Simulation summary

formula; symmetry; system; method; result
ZrVO4; No. 13; at 600 K; r2SCAN+U; "median free path (heat carriers) 9.7 nm; median speed (heat carriers) 3.9 km/s; median lifetime (heat carriers) 2.1 ps"
HoOCl; No. 129; -; r²SCAN; mean longitudinal polar phonon 41 meV
Cu3VTeS3; No. 160; at 300 K; r²SCAN; "frequency below which heat is carried in 100 nm grains (50%) 51 cm-1; frequency below which heat is carried in 100 nm grains (90%) 78 cm-1"
YSbF8; P21/m; -; HSE; "electronic permittivity 2.17; refractive index 1.47; birefringence 0.038; reflectance below the gap 0.037; electronic polarisability 9.05 Å³ per formula unit"
ordered Ba0.5Sr0.5ZnF4; No. 82; -; r²SCAN; "vibrational free energy (50 K) 41 meV/atom; vibrational free energy (100 K) 37 meV/atom; vibrational free energy (200 K) 20 meV/atom; vibrational free energy (298 K) -7 meV/atom; vibrational free energy (600 K) -130 meV/atom; vibrational free energy (1000 K) -351 meV/atom"
YZnGe; No. 194; -; HSE06+SOC; "undoped carriers of each sign (300 K) 1.1e+21 per cm³; undoped carriers of each sign (600 K) 1.2e+21 per cm³; undoped carriers of each sign (900 K) 1.2e+21 per cm³"
cubic MgO2; -; -; r²SCAN; "rms displacement along one axis at 0 K (Mg) 0.048 Å; rms displacement along one axis at 0 K (O) 0.053 Å"
GeSiO4; P3121; Si 2p core level, reference: silicon, in space group 227; r²SCAN; "binding energy from the valence band top 99.48 eV; binding energy shift 0.69 eV; initial state part of the shift -1.76 eV; screening part of the shift 2.45 eV"